Simulation summary

| formula | space group | functional | calculated electronic band gap [eV] |
|---|---|---|---|
| CaPbGeO5 | No. 15 | r2SCAN | 2.04 |